DFT results

- Rb₂Au₂Se₃S (Amm2, No. 38): r2SCAN+rVV10 (remark: doubtful: it includes the strain energy of another functional's geometry) energy of mixing from RbAuS2 and RbAuSe2 in the P4/mbm structure 3.758 meV/atom